Simulation summary

| crystal | symmetry | case | method | computed widest gap near the Fermi level [eV] | computed gap between filled and empty levels [eV] | observed |
|---|---|---|---|---|---|---|
| HP-Bi2O3 | #159 | Cd_Bi defect (5-fold site), 6.25% Cd-doped | r²SCAN | 2.334 | 0.000 | undoped Bi2O3 (phase not stated): band gap 2.8 eV (300 K, direct) |